Computed values

According to r2SCAN meta-GGA, orthorhombic Li<sub>2</sub>EuGe (Pmmn) has a shortest Li–Li distance of 2.65 Å, a shortest Li–Ge bond length of 2.69 Å and a shortest Eu–Ge bond length of 3.18 Å.

At the r2SCAN meta-GGA level, Mn2Fe2IrPtAl2 (P-4m2) shows a shortest Fe–Al bond length of 2.60 Å, a shortest Mn–Fe bond length of 2.60 Å, a shortest Mn–Ir bond length of 2.60 Å and a shortest Pt–Al bond length of 2.63 Å.